DFT results

We ran HSE06-D3(BJ)//r²SCAN+rVV10 with a ωB97M-V cluster correction on the etch step (*C)3CF + F(g) → (*C)2CF2 + *C• (F• breaking the C-C back bond) on diamond(111) with F on all top C atoms, one apiece (0.88 nm² cell) (remark: r2SCAN+rVV10 missed its lab check on barriers; semilocal DFT tends to lower or remove radicals' barriers) and found that its forward activation barrier starting from the adsorbed reactant is 6.18 eV and its energy of the transition state relative to the isolated reactants is 6.16 eV.

We ran rev-vdW-DF2//r²SCAN+rVV10 on the reaction Ge-H* + SiH3(NiPr2) → Ge-SiH3* + HNiPr2 (ligand exchange on a hydrogen-ended surface) on Ge(111) surface with every top-layer Ge atom singly H-terminated (1.25 nm² cell) (remark: not checked against measurements; a lower path may exist) and found that its surface reaction barrier from the adsorbed reactant, E_act is 0.61 eV, its apparent activation energy (TS relative to the separated reactants) is 0.21 eV, its backward barrier from the adsorbed products is 0.53 eV and its energetic span of the reaction path, desorption included (largest rise from any state to a later one) is 0.61 eV.

When the reaction H2 → H* + H* (dissociative adsorption) on unpassivated monoclinic WO3(001) surface (1.08 nm² cell) is calculated with rev-vdW-DF2//r²SCAN+rVV10 (remark: r2SCAN+rVV10 missed its lab check on barriers), the surface reaction barrier from the adsorbed reactant, E_act is 1.02 eV, the apparent activation energy (TS relative to the separated reactants) is 0.89 eV, the reverse activation barrier Ea(rev) is -0.01 eV and the overall barrier height, largest energy difference between any state and a later, higher one is 1.02 eV.

We ran r²SCAN+rVV10 on the etch step (*N)SiF3 + Cl(g) → *N• + SiClF3(g) (Cl• breaking the last Si-N back bond, from the Si side; once the site has reacted with 2 HF) on amorphous Si3N4 with 4.3 F and 4.3 NH per nm² (at a site where one Si atom starts bonded to F at 1.57, F at 1.58, F at 1.58, N at 1.67 Å, 1.16 nm² cell) (remark: this method missed its lab check on barriers; a higher saddle may lie on the way; its edge-sharing tetrahedra may be unusually reactive; one patch of a glass that a learned potential made; one site of one small amorphous model; semilocal DFT tends to lower or remove radicals' barriers; the surface is metastable, as it has a lower form) and found that its forward activation barrier starting from the adsorbed reactant is 1.11 eV and its effective barrier including desorption, defined as the largest rise from any state to a later state is 1.56 eV.

We ran r²SCAN+rVV10 on the ligand transfer F* + Zn(C2H5)2 → C2H5* + ZnF(C2H5), which hands C2H5 to a top Al atom (originally bonded to 3 O and 3 F) on fluorinated (0001)-oriented alpha-phase Al2O3, fluorine areal density 15.3×10¹⁴ cm⁻² (1.37 nm² cell) (remark: this method missed its lab check on barriers) and found that its forward activation barrier starting from the adsorbed reactant is 1.69 eV, its energy of the transition state relative to the isolated reactants is 1.28 eV, its backward barrier from the adsorbed product state is 0.28 eV and its effective barrier including desorption, defined as the largest rise from any state to a later state is 2.38 eV.

We ran HSE06-D3(BJ)//r²SCAN+rVV10 with a ωB97M-V cluster correction on the etch step F2(g) → F (on a further Ge) + F (on a further Si), with the surface's Ge-Si parted (the first reaction of F2 near the Si-Ge back bond of (*Ge)SiF3; once the site has reacted with 2 F2) on Si0.5Ge0.5(100)-(2×1), with one F on each dimer atom (near the site: one Ge atom starts bonded to Si at 2.36, Ge at 2.43, Ge at 2.44, Ge at 2.45 Å, 1.22 nm² cell) (remark: r2SCAN+rVV10 missed its lab check on barriers; another bond may react more easily; one random arrangement of the alloy; the saddle may be that of another motion) and found that its forward activation barrier starting from the adsorbed reactant is 0.08 eV, its energy of the transition state relative to the isolated reactants is 0.01 eV, its barrier height for the reverse reaction is 7.71 eV and its maximum energy climb along the reaction path, from any state to a later one is 0.08 eV.

When the reaction Si-O + H2S → Si-SH + H-O of one molecule with one Si-O bond in Si2N2O glass (at one 1.64 Å bond picked as typical, with the attacked Si bonded to 1 O and 3 N, and the leaving O to 2 Si at an angle of 133° to the bond) is calculated with rev-vdW-DF2 on r²SCAN+rVV10 geometries (remark: barely checked against measurements; a learned potential made the glass; other bonds change too; probably about 0.2 eV too low, to judge by coupled cluster on molecules; includes the molecule's move from another atom, where it may react more easily; the attacked bond doesn't fully break), the barrier to reaction from the molecule's energetically most favourable state beside the bond is 2.10 eV.

We ran rev-vdW-DF2//r²SCAN+rVV10 on the reaction O-H* + O-SiH2(NEt2)* → (O)2SiH2* + HNEt2 (later ligand exchange; following O-H* + SiH2(NEt2)2 → O-SiH2(NEt2)* + HNEt2; the grafted Si is bonded to one O of the surface) on Si(100)-(2×1), with one OH and one H on each dimer, and every OH on the same side of the row (1.18 nm² cell) (remark: r2SCAN+rVV10 missed its lab check on barriers; may be largely strain) and found that its energy barrier is 0.75 eV and its backward activation energy from the adsorbed product complex is 0.86 eV.

When the reaction O-H* + Si2Cl6 → O-SiCl3* + SiHCl3 (first ligand exchange; SiCl3 = trichlorosilyl) on amorphous SiO2 with 4.1 × 10¹⁴ OH groups/cm² (1.45 nm² cell) is calculated with HSE06-D3(BJ)//r²SCAN+rVV10 with a ωB97M-V cluster correction (remark: r2SCAN+rVV10 missed its lab check on barriers; a lower path may exist; one patch of a glass that a learned potential made), the E(TS) − E(adsorbed reactants) is 1.68 eV, the ΔE‡ relative to separated reactants is 0.79 eV, the backward activation energy from the adsorbed product complex is 3.16 eV and the overall barrier for reaction and desorption, taken as the largest uphill energy difference from any earlier to any later state is 1.68 eV.

When the ligand transfer F* + Zn(C2H5)2 → C2H5* + ZnF(C2H5), which hands C2H5 to a top Zr atom (originally bonded to 5 F and 3 O) on F-terminated m-ZrO2(-111) (18.0 F nm⁻²) (1.33 nm² cell) is calculated with RPBE//r²SCAN+rVV10 (remark: r2SCAN+rVV10 missed its lab check on barriers; the starting site has a lower form; the surface is metastable, as it has a lower form), the forward activation barrier starting from the adsorbed reactant is 1.24 eV, the energy of the transition state relative to the isolated reactants is 1.77 eV, the backward barrier from the adsorbed product state is 0.22 eV and the effective barrier including desorption, defined as the largest rise from any state to a later state is 1.77 eV.

When the reaction ZnEt2 → ZnEt* + Et* (dissociative adsorption) on clean wurtzite ZnO(10-10) surface (1.34 nm² cell) is calculated with r²SCAN+rVV10 (remark: this method missed its lab check on barriers; a lower path may exist), the surface reaction barrier from the adsorbed reactant, E_act is 0.03 eV, the apparent activation energy (TS relative to the separated reactants) is -1.78 eV and the overall barrier height, largest energy difference between any state and a later, higher one is 0.12 eV.

When the reaction W(CO)5* → W(CO)4* + CO* (further dissociation; following W(CO)6 → W(CO)5* + CO*; the grafted W is bonded to four W of the surface) on uncovered W(110) surface (1.13 nm² cell) is calculated with rev-vdW-DF2//r²SCAN+rVV10 (remark: not checked against measurements), the forward barrier from the beginning of the reaction path is 0.26 eV and the reverse activation barrier Ea(rev) is 0.02 eV.